Within HSE06, a complex of substitutional aluminum and substitutional zinc in diamond cubic Si (charge 0, spin 1/2, about Cs symmetry, nucleus: Si with 4 Si at 2.35 to 2.36 Å, 2.35 Å from the atom with the most spin, mean of 2 alike) (remark: the cell is far too small for this state; the isotropic part lacks core polarization) is found to have a principal ²⁹Si hyperfine value (smallest in size) of 3.54 MHz, a principal ²⁹Si hyperfine value (middle in size) of 4.20 MHz and a principal ²⁹Si hyperfine value (largest in size) of -8.22 MHz. A carbon substitutional on silicon in beta-Si₃N₄ (charge -3, spin 1/2, about C1 symmetry, nucleus: Si with 4 N at 1.71 to 2.13 Å and 1 C at 1.94 Å, 1.94 Å from the atom with the most spin) was studied in HSE06 (remark: this charge is never the stable one; the isotropic part lacks core polarization), where its principal ²⁹Si hyperfine value (smallest in size) equals 26.5 MHz, its principal ²⁹Si hyperfine value (middle in size) equals 26.8 MHz and its principal ²⁹Si hyperfine value (largest in size) equals 31.5 MHz. Within HSE06, a complex of a vacancy on the silicon sublattice and the hydrogen interstitial in 3C-SiC (space group F4̄3m, No. 216) (3C polytype, charge -1, spin 1, about C3v symmetry, nucleus: Si with 4 C at 1.83 to 1.91 Å, 1.83 Å from the atom with the most spin, mean of 3 alike) (remark: the isotropic part lacks core polarization) is found to have a principal ²⁹Si hyperfine value (smallest in size) of 12.7 MHz, a principal ²⁹Si hyperfine value (middle in size) of 12.9 MHz and a principal ²⁹Si hyperfine value (largest in size) of 13.1 MHz. A complex of a carbon substitutional on oxygen and a nitrogen substitutional on oxygen in quartz (SiO₂) (space group P3₂21, No. 154) (charge 0, spin 1/2, about C1 symmetry, nucleus: Si with 4 O at 1.61 Å, 4.4 Å from the atom with the most spin) was studied in HSE06 (remark: the isotropic part lacks core polarization), where its principal ²⁹Si hyperfine value (smallest in size) equals -6.92 MHz, its principal ²⁹Si hyperfine value (middle in size) equals -6.96 MHz and its principal ²⁹Si hyperfine value (largest in size) equals -8.84 MHz.